## Ru$_3$Nb$_2$Ti$_3$ in Cmmm, sheared by +3% between the [010] and [100] axes
PET-MAD-S 1.6 (machine-learned potential) results
ΔE vs. the undeformed cell: 2.831 meV atom⁻¹
shear stress σ$_s$: 1.911 GPa

## Al$_5$AgCu$_4$ in P4/mmm, ε_[110] = +1.2%, uniaxial
DFT-r2SCAN results
remark: doubtful: the cells may differ in a second way, such as a distortion that only some of them made, so their differences needn't come from the stated change
ΔE vs. the undeformed cell: -1.129 meV atom⁻¹
σ (uniaxial, tension positive): -0.539 GPa

## silicon monotelluride in C2, uniaxial [100] strain of +1%, laterally clamped
r2SCAN+D3(BJ) results
ΔE vs. the undeformed cell: 0.319 meV atom⁻¹
σ (uniaxial, tension positive): 0.328 GPa

## Ni$_4$Nb$_3$ in I4/mmm, +1.5% biaxial (110) strain at constant perpendicular cell length
CHGNet 0.3.0 (machine-learned potential) results
ΔE vs. the undeformed cell: 8.820 meV atom⁻¹
direction-averaged in-plane stress σ$_{ip}$ (positive for tension): 6.173 GPa

## V$_2$FeBaAgNaO$_8$ in P3m1, biaxially strained by +1% in the (0001) plane
DFT-PBEsol results
ΔE vs. the undeformed cell: 1.468 meV atom⁻¹
direction-averaged in-plane stress σ$_{ip}$ (positive for tension): 2.040 GPa

## Hg$_3$CdTe$_4$ in Pmn2$_1$, biaxially strained by -0.75% in the (001) plane
DFT-r2SCAN results
ΔE vs. the undeformed cell: 0.999 meV atom⁻¹
direction-averaged in-plane stress σ$_{ip}$ (positive for tension): -0.561 GPa

## CdCu$_2$GeSe$_2$Te$_2$ in C2, biaxially strained by -1.6% in the (010) plane
DFT-PBEsol results
ΔE vs. the undeformed cell: 2.637 meV atom⁻¹
direction-averaged in-plane stress σ$_{ip}$ (positive for tension): -1.029 GPa

## Al$_2$CuTi$_2$ in I4mm, biaxially strained by +1% in the (001) plane
PET-MAD-S 1.6 (machine-learned potential) results
ΔE vs. the undeformed cell: 1.451 meV atom⁻¹
direction-averaged in-plane stress σ$_{ip}$ (positive for tension): 1.501 GPa

## CsBiSSe in R3m, +1.6% biaxial strain in the (0001) plane, other dimensions held
PET-OMat-S (machine-learned potential) results
ΔE vs. the undeformed cell: 3.831 meV atom⁻¹
direction-averaged in-plane stress σ$_{ip}$ (positive for tension): 1.129 GPa

## double perovskite tricalcium tungstate, biaxially strained by +0.5% in the (100) plane
SevenNet-0 (machine-learned potential) results
ΔE vs. the undeformed cell: 0.422 meV atom⁻¹
direction-averaged in-plane stress σ$_{ip}$ (positive for tension): 1.009 GPa

## HfSrBaS$_4$ in Cmmm, biaxially strained by +0.5% in the (001) plane
r2SCAN+SOC results
ΔE vs. the undeformed cell: 0.457 meV atom⁻¹
direction-averaged in-plane stress σ$_{ip}$ (positive for tension): 0.544 GPa

## Ga$_2$Ni$_4$ZrHf$_3$Sb$_2$ in C2, ε_[001] = +2.4%, uniaxial
SevenNet-0 (machine-learned potential) results
ΔE vs. the undeformed cell: 3.942 meV atom⁻¹
σ (uniaxial, tension positive): 2.786 GPa

## Ga$_2$InAu$_2$ in P6$_3$/mmc, ε_[0001] = +3%, uniaxial
optB86b-vdW results
remark: doubtful
ΔE vs. the undeformed cell: 6.015 meV atom⁻¹

## In5PAs4 in Imm2, +2.25% biaxial strain in the (100) plane
DFT-PBEsol results
ΔE vs. the undeformed cell: 8.946 meV atom⁻¹
direction-averaged in-plane stress σ$_{ip}$ (positive for tension): 2.458 GPa

## GaIn$_3$S$_4$ in Cm, +2% biaxial (100) strain at constant perpendicular cell length
PET-OMat-S+D3(BJ) (machine-learned potential) results
ΔE vs. the undeformed cell: 6.450 meV atom⁻¹
direction-averaged in-plane stress σ$_{ip}$ (positive for tension): 1.952 GPa

## WNb$_2$Si$_3$C$_6$ in P3m1, ε_[1-100] = -1%, uniaxial
PET-OMAD-S (machine-learned potential) results
ΔE vs. the undeformed cell: 0.942 meV atom⁻¹
σ (uniaxial, tension positive): -2.544 GPa

## Ga$_2$Ag$_2$ScSr in P-3m1, ε_[0001] = +1.5%, uniaxial
SevenNet-0 (machine-learned potential) results
ΔE vs. the undeformed cell: 0.687 meV atom⁻¹
σ (uniaxial, tension positive): 0.630 GPa

## Sn$_2$In$_3$Ni$_4$Sb in P3m1, biaxially strained by -3.6% in the (0001) plane
CHGNet 0.3.0 (machine-learned potential) results
ΔE vs. the undeformed cell: 7.210 meV atom⁻¹
direction-averaged in-plane stress σ$_{ip}$ (positive for tension): -1.145 GPa

## C6N6O3 in P21, +2.25% biaxial strain in the (001) plane, other dimensions held
r2SCAN+D3(BJ) results
ΔE vs. the undeformed cell: 0.870 meV atom⁻¹
direction-averaged in-plane stress σ$_{ip}$ (positive for tension): 0.470 GPa

## Zn$_7$MgO$_8$ in Cm, biaxially strained by -1.6% in the (100) plane
PET-OMAD-S+D3(BJ) (machine-learned potential) results
ΔE vs. the undeformed cell: 3.031 meV atom⁻¹
direction-averaged in-plane stress σ$_{ip}$ (positive for tension): -2.571 GPa

## Rh$_4$ZrY$_3$ in P4/mmm, biaxially strained by +2% in the (001) plane
DFT-r2SCAN results
remark: doubtful
ΔE vs. the undeformed cell: 10.01 meV atom⁻¹

## Zr2CrMnCo2 in Cmcm, +3% biaxial strain in the (100) plane, other dimensions held
SevenNet-l3i5 (machine-learned potential) results
ΔE vs. the undeformed cell: 27.22 meV atom⁻¹
direction-averaged in-plane stress σ$_{ip}$ (positive for tension): 9.305 GPa

## TiCoCu in I4mm, +2.4% biaxial strain in the (001) plane, other dimensions held
DFT-PBEsol results
remark: doubtful
ΔE vs. the undeformed cell: 15.85 meV atom⁻¹

## Sr4Te3S in Pm-3m, +2% uniaxial strain along [001], other dimensions held
DFT-r2SCAN results
ΔE vs. the undeformed cell: 3.530 meV atom⁻¹
σ (uniaxial, tension positive): 1.542 GPa